{"formula": "La-doped monoclinic ZrO2 (P21/c) with 6.25% of cation sites doped, charge-compensating O vacancies on 1.56% of O sites and uncompensated O vacancies on a further 3.12%", "case": "stress-free, Zr30La2O61 SQS supercell, one configuration", "xc": "r²SCAN+rVV10", "remark": "not checked against measurements", "K_VRH [GPa]": 147, "shear modulus (Voigt–Reuss–Hill average) [GPa]": 84}
{"formula": "InGaZnO4 (amorphous, quench rate = 3 K/ps)", "case": "O atom (bonded to 3 In and 1 Ga; 3.02 Å from the defect) at an O vacancy (charge 0; the missing O was bonded to 2 In and 1 Zn; nearest metals In at 1.8 Å, In at 1.9 Å, Zn at 2.0 Å, Ga at 3.0 Å and Zn at 3.4 Å)", "xc": "r²SCAN", "remark": "not checked against measurements; a learned potential made the glass; with the core hole its sign may differ", "initial-state O 1s binding energy relative to the average for oxygen in the defect-free film [eV]": 0.15, "initial-state O 1s core-level binding energy shift relative to the same atom in the defect-free structure [eV]": -0.09}
{"formula": "wurtzite-type GaN with yttrium substituted on 33.3% of the cation sites", "case": "(0001) layer biaxially strained by +3%, one quasi-random Ga32Y16N48 structure, one polar domain", "xc": "r²SCAN+rVV10", "clamped-ion piezoelectric coefficient e33 [C/m²]": -0.63, "internal-strain contribution to the piezoelectric constant e33 [C/m²]": 2.85, "clamped-ion elastic stiffness constant c33 [GPa]": 316}
{"formula": "the reaction MoH2Cp2(g) + 20 H2O(g) → Mo(s) + 10 CO2(g) + 26 H2(g)", "xc": "CCSD(T) with measured sublimation enthalpies", "reaction enthalpy at 298 K [eV]": 7.09}
{"formula": "SiO2/4H-SiC (polar faces, model 3)", "case": "Si atom (bonded to 1 H at 1.48 Å and 3 C at 1.89 to 1.91 Å; 0.6 Å into the 4H-SiC from the interface at the Si face (0001) of 4H-SiC) in a stack", "xc": "r²SCAN ΔSCF on HSE06 geometries", "remark": "atoms' shifts narrowly missed their lab check; one small model of the interface; the frozen core made Si's shifts 12% too large in test molecules", "ΔEB(Si 2p) referenced to the average line position inside the 4H-SiC layer [eV]": -0.05}
{"formula": "bare monoclinic WO3(001)", "case": "ordered monolayer of the phosphonic acid C4H11O3P (R-PO(OH)2 → RPO3H* + H*, R = butyl, H* on a surface anion), 3.69 molecules per nm², 2 per cell", "xc": "optB88-vdW on rev-vdW-DF2 geometries", "remark": "not checked against measurements; protons moved, so the layer isn't quite the equation's product", "ΔE_rxn per molecule (vs uncoated surface + gas, negative if favourable) [eV]": -2.46}
{"formula": "gas-phase reaction Ru(Me-amd)2 + H2O → Ru(OH)(Me-amd) + HMe-amd", "case": "Me-amd: N,N'-dimethylacetamidinato", "xc": "r²SCAN-D4//PBE0-D3(BJ)", "remark": "not checked against measurements; the saddle lies below the separated products; the barrier from the reactants' complex may be much higher", "single-step enthalpy barrier at 298 K from separated reactants [kJ mol⁻¹]": 10.1}
{"formula": "zinc-blende CdS", "sg": "F-43m", "case": "Ag on Cd's site", "xc": "DD-RSH-CAM", "remark": "a charge may not be stable; a lower state may be missing; this method missed its lab check on levels", "ZPL energy for electron capture by the 0 charge state [eV]": 1.90, "reorganisation energy λ for electron capture by a centre of charge 0 [eV]": 0.28, "avg. phonon energy (e⁻ capture at q = 0) [meV]": 28, "lower limit of the Huang-Rhys parameter for electron capture at q = 0": 10.1, "classical barrier height Eb for radiationless electron capture at defect charge 0 [eV]": 2.34, "free-to-bound emission peak (radiative electron capture, initial q = 0) [eV]": 1.62}
{"formula": "adsorbed CF4 on a hydroxylated wurtzite ZnO(10-10) slab with 3.0 terminal OH, 3.0 bridging OH and 3.0 H2O per square nanometre", "case": "undissociated, 0.75 molecules/nm²", "xc": "r²SCAN+rVV10", "closest nonbonded contact between adsorbate F and surface Zn [Å]": 3.23, "largest Δr(C–F) upon adsorption [Å]": 0.007}
{"formula": "SiCl2OH(a) → SiCl2(a) + OH(a) on the (110) face of CsCl-prototype RuSi terminated by both Ru and Si", "xc": "rev-vdW-DF2", "r(O···Si) of the scissile bond in the transition structure [Å]": 3.09, "modulus of the imaginary harmonic frequency of the transition structure on a rigid slab [1/cm]": 18, "q_Bader(ads) at the TS [e]": -0.56, "ΔZPE‡ (forward) [eV]": -0.02}
{"formula": "Au substituting for Si at the Σ19 (331)[1-10] symmetric tilt grain boundary in diamond-cubic Si", "case": "defect charge 0, 1 atom per 0.97 nm² of GB plane", "xc": "DD-PBE0", "remark": "not checked against measurements; its electronic state is unsure", "segregation energy at the preferred site with respect to the substitutional position in bulk Si (negative = exothermic) [eV]": -0.69}
{"formula": "gas-phase ligand-exchange reaction SiHCl3 + AlH3 → SiH2Cl2 + AlH2Cl", "xc": "PW6B95-D3(BJ)//ωB97X-D3(BJ)", "remark": "not checked against measurements", "enthalpy of the singlet transition state relative to the separated reactants at 298 K [kJ mol⁻¹]": -5.6}